Q: What does hybrid DFT (HSE06) give for scheelite SrWO4 (I41/a) (-1.6% uniaxial strain along [110])?
A: The calculated band gap is 6.05 eV.

Task: estimate the PBEsol+DMFT result for CoMnO3 (R3) (lattice parameters set to CoNbO3 values).
Answer: calculated band gap 2.04 eV